Simulation summary

perovskite-type CaTiO3 with 2 Er on the Ti sublattice and 1 vacancy on the O sublattice per 8 formula units, most favorable arrangement found, cell and ions relaxed, space group P1, pseudo-cubic axes with a ≤ b ≤ c, monodomain fixed-strain response at 0 K | r²SCAN+rVV10 with PBEsol's Born charges and ε∞ (remark: this method missed its lab check; the cell is polar, so this may be a frozen ferroelectric's response; r2SCAN+rVV10 overestimates undoped CaTiO3's permittivity) | average total (electronic + ionic) dielectric constant: 33.8 | static dielectric tensor component εaa: 46.7 | static permittivity in the b direction: 32.0 | static permittivity parallel to the c axis: 22.7
a (001) superlattice of anatase TiO2 and SnO2, 5 and 1 cation planes in turn, stress-free, space group I-4m2, the ideal anatase cell's axes a ≤ b, single domain at 0 K and fixed strain | DFT-LDA (remark: the same calculation in r2SCAN+rVV10 missed its lab check) | average total (electronic + ionic) dielectric constant: 41.1 | static permittivity ε⊥ perpendicular to the layers: 20.1 | static dielectric tensor component εaa: 51.5 | static permittivity in the b direction: 51.5 | static permittivity parallel to the c axis: 20.1
monoclinic (P21/c) HfO2 with Al on 6.25% of the cation sites and W on 3.12% of the cation sites, stress-free, one quasi-random Hf29Al2WO64 cell | HSE | direction-averaged clamped-strain static permittivity: 17.7 | smallest eigenvalue of the static εr tensor at zero strain change: 14.8 | intermediate principal component of the static permittivity tensor (clamped): 18.2 | largest eigenvalue of the static dielectric tensor at fixed strain: 20.2
polar orthorhombic (Pca21) Hf0.25Zr0.75O2 with Ti on 3.12% of the cation sites, stress-free, one quasi-random Zr24Hf7TiO64 cell | GGA-PBEsol | direction-averaged clamped-strain static permittivity: 26.6 | εaa(0) at fixed strain, a being the long axis: 23.0 | clamped static relative permittivity along b: 29.4 | ε33^S (static, polar axis c): 27.5
perovskite-type SrHfO3 with 2 Na on the Sr sublattice and 1 vacancy on the O sublattice per 8 formula units, lowest-energy configuration found, zero stress, space group Pm, pseudocubic axes a ≤ b ≤ c, single-domain response at 0 K and constant strain | r²SCAN+rVV10 with PBEsol's Born charges and ε∞ (remark: this method missed its lab check; its force constants are noisier than usual) | average total (electronic + ionic) dielectric constant: 25.1 | static dielectric tensor component εaa: 24.8 | static permittivity in the b direction: 24.6 | static permittivity parallel to the c axis: 25.8
(Y, Al) co-substituted perovskite BaTiO3 (1 Y on Ba sites and 1 Al on Ti sites per 8 formula units), 1 SQS, σ = 0, Cm, apc ≤ bpc ≤ cpc, monodomain, 0 K, clamped lattice | DFT-LDA (remark: the same calculation in r2SCAN+rVV10 missed its lab check; the cell is polar, so this may be a frozen ferroelectric's response) | average total (electronic + ionic) dielectric constant: 146 | static dielectric tensor component εaa: 195 | static permittivity in the b direction: 195 | static permittivity parallel to the c axis: 49.2
monoclinic (P21/c) ZrO2 with La on 3.12% of the cation sites and V on 3.12% of the cation sites, stress-free, one quasi-random Zr30LaVO64 cell | r²SCAN | direction-averaged clamped-strain static permittivity: 22.1 | smallest eigenvalue of the static εr tensor at zero strain change: 17.6 | intermediate principal component of the static permittivity tensor (clamped): 22.6 | largest eigenvalue of the static dielectric tensor at fixed strain: 26.0
antimony- and lithium-doped TiO2 anatase (3 Sb and 1 Li in place of titanium in 16 formula units), most stable configuration found, cell and ions fully relaxed, C2 symmetry, ideal anatase axes (a ≤ b), single-domain response at fixed strain, T = 0 K | r²SCAN+rVV10 with PBEsol's Born charges and ε∞ (remark: this method missed its lab check) | average total (electronic + ionic) dielectric constant: 30.9 | static dielectric tensor component εaa: 36.3 | static permittivity in the b direction: 36.3 | static permittivity parallel to the c axis: 20.0
Y,P-codoped polar orthorhombic HfO2 (Pca2₁) with 3.12% Y and 3.12% P on the cation sites, cell and ions relaxed to zero stress, single Hf30YPO64 SQS cell | GGA-PBEsol | direction-averaged clamped-strain static permittivity: 22.7 | εaa(0) at fixed strain, a being the long axis: 19.9 | clamped static relative permittivity along b: 24.4 | ε33^S (static, polar axis c): 23.8
monoclinic (P21/c) ZrO2 with Ca on 6.25% of the cation sites and Ta on 12.5% of the cation sites, stress-free, one quasi-random Zr26Ta4Ca2O64 cell | HSE | direction-averaged clamped-strain static permittivity: 20.0 | smallest eigenvalue of the static εr tensor at zero strain change: 16.5 | intermediate principal component of the static permittivity tensor (clamped): 20.7 | largest eigenvalue of the static dielectric tensor at fixed strain: 22.7
tetragonal (P42/nmc) ZrO2 with V on 6.25% of the cation sites and N on 3.12% of the anion sites, stress-free, one quasi-random Zr30V2O62N2 cell | HSE (remark: the same calculation in r2SCAN+rVV10 missed its lab check) | direction-averaged clamped-strain static permittivity: 48.6 | smallest eigenvalue of the static εr tensor at zero strain change: 20.4 | intermediate principal component of the static permittivity tensor (clamped): 55.9 | largest eigenvalue of the static dielectric tensor at fixed strain: 69.4
polar orthorhombic (Pca21) Hf0.5Zr0.5O2 with Sr on 6.25% of the cation sites and Ta on 12.5% of the cation sites, stress-free, one quasi-random Hf13Zr13Ta4Sr2O64 cell | r²SCAN+rVV10 | direction-averaged clamped-strain static permittivity: 26.1 | εaa(0) at fixed strain, a being the long axis: 21.3 | clamped static relative permittivity along b: 29.5 | ε33^S (static, polar axis c): 27.5
rock-salt MgO with 2 Sc in place of Mg and 2 Li in place of Mg in a 16 f.u. cell, lowest-energy arrangement found, stress-free, space group C2/m, pseudocubic axes with a ≤ b ≤ c, single domain at 0 K, clamped strain | DFT-LDA (remark: the same calculation in r2SCAN+rVV10 missed its lab check; r2SCAN+rVV10 misses the rise in permittivity seen in real (Be,Mg)O films) | average total (electronic + ionic) dielectric constant: 11.8 | static dielectric tensor component εaa: 11.3 | static permittivity in the b direction: 12.0 | static permittivity parallel to the c axis: 12.0
tetragonal (P42/nmc) ZrO2:Gd with Gd at a cation-site fraction of 12.5% and compensating V_O at an O-site fraction of 3.12%, in-plane lattice fixed to the polar phase's (001) plane at +2% biaxial strain, most stable orientation of this phase, one Zr28Gd4O62 special quasirandom structure | GGA-PBEsol (remark: the same calculation in r2SCAN+rVV10 missed its lab check; the tetragonal cell is distorted, and is tetragonal only on average) | direction-averaged clamped-strain static permittivity: 20.8 | zero-frequency out-of-plane permittivity, strain-clamped, with in-plane fourfold axis: 22.4 | smallest eigenvalue of the static εr tensor at zero strain change: 17.5 | intermediate principal component of the static permittivity tensor (clamped): 22.2 | largest eigenvalue of the static dielectric tensor at fixed strain: 22.8
tetragonal (P42/nmc) Hf0.5Zr0.5O2 with Si on 3.12% of the cation sites and Ce on 3.12% of the cation sites, stress-free, one quasi-random Hf15Zr15SiCeO64 cell | HSE (remark: the same calculation in r2SCAN+rVV10 missed its lab check; the tetragonal cell is distorted, and is tetragonal only on average) | direction-averaged clamped-strain static permittivity: 29.1 | smallest eigenvalue of the static εr tensor at zero strain change: 19.3 | intermediate principal component of the static permittivity tensor (clamped): 32.3 | largest eigenvalue of the static dielectric tensor at fixed strain: 35.8
monoclinic (P21/c) ZrO2 with Sc on 12.5% of the cation sites and Mo on 6.25% of the cation sites, stress-free, one quasi-random Zr26Sc4Mo2O64 cell | HSE | direction-averaged clamped-strain static permittivity: 20.9 | smallest eigenvalue of the static εr tensor at zero strain change: 16.6 | intermediate principal component of the static permittivity tensor (clamped): 21.6 | largest eigenvalue of the static dielectric tensor at fixed strain: 24.4
tetragonal (P42/nmc) HfO2 with Si on 6.25% of the cation sites and Sn on 6.25% of the cation sites, stress-free, one quasi-random Hf28Si2Sn2O64 cell | DFT-LDA (remark: the same calculation in r2SCAN+rVV10 missed its lab check; the tetragonal cell is distorted, and is tetragonal only on average; functionals disagree widely) | direction-averaged clamped-strain static permittivity: 34.2 | smallest eigenvalue of the static εr tensor at zero strain change: 17.3 | intermediate principal component of the static permittivity tensor (clamped): 40.0 | largest eigenvalue of the static dielectric tensor at fixed strain: 45.2
m-ZrO2 (space group P21/c) with substitutional Al at 6.25% of cation sites and H at 3.12% of anion sites, cell and ions relaxed to zero stress, single Zr30Al2O62H2 SQS cell | r²SCAN+rVV10 | direction-averaged clamped-strain static permittivity: 19.1 | smallest eigenvalue of the static εr tensor at zero strain change: 15.9 | intermediate principal component of the static permittivity tensor (clamped): 19.7 | largest eigenvalue of the static dielectric tensor at fixed strain: 21.6
cell of 16 MgO formula units in the NaCl structure with 1 Cd substituting for Mg, stress-free, space group Im-3m, pseudocubic axes a ≤ b ≤ c, single domain at 0 K and fixed strain | DFT-LDA (remark: the same calculation in r2SCAN+rVV10 missed its lab check; r2SCAN+rVV10 misses the rise in permittivity seen in real (Be,Mg)O films) | average total (electronic + ionic) dielectric constant: 10.5 | static dielectric tensor component εaa: 10.5 | static permittivity in the b direction: 10.5 | static permittivity parallel to the c axis: 10.5
Mg,Mo-codoped polar orthorhombic ZrO2 (Pca2₁) with 6.25% Mg and 6.25% Mo on the cation sites, cell and ions relaxed to zero stress, single Zr28Mg2Mo2O64 SQS cell | DFT-LDA | direction-averaged clamped-strain static permittivity: 26.2 | εaa(0) at fixed strain, a being the long axis: 22.2 | clamped static relative permittivity along b: 28.0 | ε33^S (static, polar axis c): 28.4
anatase TiO2 with boron replacing 3 of the titanium atoms and 1 boron interstitial in every 16 formula units, most stable configuration found, cell and ions fully relaxed, P1 symmetry, ideal anatase axes (a ≤ b), single-domain response at fixed strain, T = 0 K | GGA-PBEsol (remark: the same calculation in r2SCAN+rVV10 missed its lab check) | average total (electronic + ionic) dielectric constant: 29.1 | static dielectric tensor component εaa: 35.7 | static permittivity in the b direction: 29.5 | static permittivity parallel to the c axis: 22.0
vacancy-compensated Y-doped Hf0.75Zr0.25O2 (monoclinic, P21/c) with 12.5% Y on cation sites and 3.12% vacancies on O sites, cell and ions relaxed to zero stress, single Hf21Zr7Y4O62 SQS cell | HSE | direction-averaged clamped-strain static permittivity: 17.3 | smallest eigenvalue of the static εr tensor at zero strain change: 15.2 | intermediate principal component of the static permittivity tensor (clamped): 17.6 | largest eigenvalue of the static dielectric tensor at fixed strain: 19.1
Ge/Sn co-substituted ZrO2 (monoclinic, P21/c) with cation fractions of 6.25% and 6.25%, respectively, cell and ions relaxed to zero stress, single Zr28Ge2Sn2O64 SQS cell | DFT-LDA | direction-averaged clamped-strain static permittivity: 19.6 | smallest eigenvalue of the static εr tensor at zero strain change: 16.1 | intermediate principal component of the static permittivity tensor (clamped): 19.5 | largest eigenvalue of the static dielectric tensor at fixed strain: 23.1
tetragonal (P42/nmc) Hf0.5Zr0.5O2 with Se on 1.56% of the anion sites, stress-free, one quasi-random Hf16Zr16O63Se cell | DFT-LDA (remark: the same calculation in r2SCAN+rVV10 missed its lab check; the tetragonal cell is distorted, and is tetragonal only on average) | direction-averaged clamped-strain static permittivity: 43.6 | smallest eigenvalue of the static εr tensor at zero strain change: 20.6 | intermediate principal component of the static permittivity tensor (clamped): 45.7 | largest eigenvalue of the static dielectric tensor at fixed strain: 64.6
vacancy-compensated Al-doped Hf0.25Zr0.75O2 (monoclinic, P21/c) with 12.5% Al on cation sites and 3.12% vacancies on O sites, cell and ions relaxed to zero stress, single Zr21Hf7Al4O62 SQS cell | HSE | direction-averaged clamped-strain static permittivity: 19.0 | smallest eigenvalue of the static εr tensor at zero strain change: 15.7 | intermediate principal component of the static permittivity tensor (clamped): 20.4 | largest eigenvalue of the static dielectric tensor at fixed strain: 21.0
polar orthorhombic (Pca21) Hf0.75Zr0.25O2 with Al on 6.25% of the cation sites and compensating vacancies on 1.56% of the O sites, stress-free, one quasi-random Hf23Zr7Al2O63 cell | r²SCAN+rVV10 | direction-averaged clamped-strain static permittivity: 23.8 | εaa(0) at fixed strain, a being the long axis: 19.5 | clamped static relative permittivity along b: 24.1 | ε33^S (static, polar axis c): 27.7
tetragonal Hf0.5Zr0.5O2:Si,Ce (P42/nmc, 6.25% Si and 6.25% Ce relative to all cations), cell and ions relaxed to zero stress, single Hf14Zr14Si2Ce2O64 SQS cell | r²SCAN (remark: the same calculation in r2SCAN+rVV10 missed its lab check; the tetragonal cell is distorted, and is tetragonal only on average; the cell is held, and may deform if free; linear only in small fields; functionals disagree widely) | direction-averaged clamped-strain static permittivity: 35.8 | smallest eigenvalue of the static εr tensor at zero strain change: 19.7 | intermediate principal component of the static permittivity tensor (clamped): 41.4 | largest eigenvalue of the static dielectric tensor at fixed strain: 46.3
cation–anion co-doped tetragonal ZrO2 (P42/nmc) with La on 6.25% of cation sites and Cl on 3.12% of anion sites, cell and ions relaxed to zero stress, single Zr30La2O62Cl2 SQS cell | HSE (remark: the same calculation in r2SCAN+rVV10 missed its lab check; the tetragonal cell is distorted, and is tetragonal only on average) | direction-averaged clamped-strain static permittivity: 33.2 | smallest eigenvalue of the static εr tensor at zero strain change: 23.2 | intermediate principal component of the static permittivity tensor (clamped): 31.8 | largest eigenvalue of the static dielectric tensor at fixed strain: 44.7
perovskite SrTiO3 with 1 Na for Sr and 1 Nb for Ti in 8 formula units, one quasi-random cell, stress-free, space group Cm, pseudocubic axes a ≤ b ≤ c, single domain at 0 K and fixed strain | DFT-LDA (remark: the same calculation in r2SCAN+rVV10 missed its lab check; a very soft mode makes the permittivity uncertain along one axis; the cell is polar, so this may be a frozen ferroelectric's response; omits the quantum motion that keeps real SrTiO3 non-polar) | average total (electronic + ionic) dielectric constant: 179 | static dielectric tensor component εaa: 166 | static permittivity in the b direction: 186 | static permittivity parallel to the c axis: 186
cation–anion co-doped tetragonal HfO2 (P42/nmc) with V on 12.5% of cation sites and N on 6.25% of anion sites, cell and ions relaxed to zero stress, single Hf28V4O60N4 SQS cell | r²SCAN+rVV10 (remark: this method missed its lab check; the tetragonal cell is distorted, and is tetragonal only on average) | direction-averaged clamped-strain static permittivity: 34.3 | smallest eigenvalue of the static εr tensor at zero strain change: 19.4 | intermediate principal component of the static permittivity tensor (clamped): 38.6 | largest eigenvalue of the static dielectric tensor at fixed strain: 44.8
Bi–K co-substituted SrHfO3 perovskite, 1 Bi + 1 K on Sr sites in a 8-f.u. cell, lowest-energy configuration found, zero stress, space group Pm, pseudocubic axes a ≤ b ≤ c, single-domain response at 0 K and constant strain | DFT-LDA (remark: the same calculation in r2SCAN+rVV10 missed its lab check; the cell is polar, so this may be a frozen ferroelectric's response) | average total (electronic + ionic) dielectric constant: 37.8 | static dielectric tensor component εaa: 42.9 | static permittivity in the b direction: 37.3 | static permittivity parallel to the c axis: 33.1
tetragonal (P42/nmc) HfO2 with Y on 6.25% of the cation sites and V on 6.25% of the cation sites, stress-free, one quasi-random Hf28Y2V2O64 cell | HSE (remark: the same calculation in r2SCAN+rVV10 missed its lab check; the tetragonal cell is distorted, and is tetragonal only on average; linear only in small fields) | direction-averaged clamped-strain static permittivity: 36.2 | smallest eigenvalue of the static εr tensor at zero strain change: 21.5 | intermediate principal component of the static permittivity tensor (clamped): 39.0 | largest eigenvalue of the static dielectric tensor at fixed strain: 48.3